Calculated properties

ferroelectric o-phase (Pca21) Hf₀.₅Zr₀.₅O₂ (001) layer between two grounded O-terminated RuO₂ (100) contacts, 8 cation planes thick, ordered alloy, rutile RuO2 strained to fit the film, abrupt single-domain model, polarization counted from cubic fluorite, with 1/2 H added for each outermost cation at its top interface, at the top electrode | TASK on r2SCAN+rVV10 geometries (remark: the same calculation in r2SCAN+rVV10 missed its lab check; an electrode reconstructed; sensitive to spin; includes any change in the interface's bonding) | change in the electron barrier on polarization switching (pointing away from the electrode minus toward it): 0.98 eV
decomposition of CH₃OH* to CH₃O* + H* over Ru(0001) in the presence of coadsorbed cyclopentadienyl (Cp) at 1.9 nm⁻², slab area 1.59 × 10⁻¹⁴ cm² per cell | r2SCAN+rVV10//rev-vdW-DF2 (remark: the same calculation in rev-vdW-DF2 missed its lab check on clean surfaces' barriers) | activation barrier from the adsorbed reactant: 0.54 eV | reverse activation barrier from the separately adsorbed products: 1.30 eV
Cu2O [Pn-3m], Na on Cu's site next to interstitial H, charge +1 | r2SCAN meta-GGA (remark: such values missed their lab check, which had only other elements) | initial-state Cu 2p binding-energy shift from the perfect crystal (one atom 2.7 Å from the defect's centre): 0.45 eV | initial-state Cu 2p binding-energy shift from the perfect crystal (one atom 2.8 Å from the defect's centre): 0.53 eV | initial-state Cu 2p binding-energy shift from the perfect crystal (one atom 3.1 Å from the defect's centre, the lower in value of 2 sorts there): 0.34 eV | initial-state Cu 2p binding-energy shift from the perfect crystal (one atom 3.1 Å from the defect's centre, the higher in value of 2 sorts there): 0.47 eV | initial-state Cu 2p binding-energy shift from the perfect crystal (mean over 2 atoms 3.2 Å from the defect's centre, the lower in value of 2 sorts there): 0.42 eV | initial-state Cu 2p binding-energy shift from the perfect crystal (one atom 3.2 Å from the defect's centre, the higher in value of 2 sorts there): 0.53 eV
amorphous In-Ga oxide (In:Ga = 1:2), In atom (bonded to 5 O at 2.08 to 2.22 Å), defect-free, quenched sample 4 | LAK on r2SCAN geometries (remark: such values missed their lab check, which had only other elements; a learned potential made the glass) | quadrupole coupling C_Q of ¹¹⁵In: 299 MHz